| Formula | Symmetry | Method | Shear modulus [GPa] | Young's modulus [GPa] |
|---|---|---|---|---|
| F5NaNi | P212121 | r²SCAN | 16 | 42 |
| AlFeRhTi | F-43m | r²SCAN | 135 | 334 |
| As9Si13 | P2/m | r²SCAN | 17 | 39 |
| GaMn4S5 | I4/m | r²SCAN | 45 | 114 |
| TiPd3 | I4/mmm | GGA-PBEsol | 79 | 209 |
| BaSe3Zn2 | Pmn21 | r²SCAN+rVV10 | 19 | 50 |
| CuK2S4V | Fddd | r²SCAN | 9.4 | 24.7 |
| BFO (BiFeO3) | Cc | r²SCAN+U | 44 | 111 |
| scandium monotelluride (ScTe) | R-3m | r²SCAN+rVV10 | 36 | 93 |
| Ni5O4(SO4) | R-3m | r²SCAN+U | 71.7 | 185 |
| MgBeS2 | Pna21 | r²SCAN | 35 | 92 |
| BaGeHgSr | F-43m | r²SCAN | 22 | 55 |
| TiTaVO6 | I41md | r²SCAN+U | 106 | 275 |
| GaAl3As4 | P3m1 | r²SCAN+rVV10 | 45 | 112 |
| Rh3SiZn2 | P-3m1 | r²SCAN | 94 | 248 |
| ScZrCoNiAs2 | R3m | r²SCAN | 82 | 207 |